First-principles data

titanium silicide TiSi₂ (Immm); DFT (PBEsol); DOS(EF) 0.466 states/eV per atom; average electron speed at the Fermi level 6.076 10⁵ m/s
Ta₃Ge₂Si₄ (C2), +2% uniaxial strain along [100]; DFT (PBE); unit cell dimension a 4.972 angstrom; unit-cell parameter b 8.409 angstrom; unit-cell parameter c 6.646 angstrom; volumetric mass density 9.567 g cm⁻³; average nearest-neighbor distance ⟨dNN⟩ 2.600 angstrom; shortest Ta nearest-neighbour distance 2.623 angstrom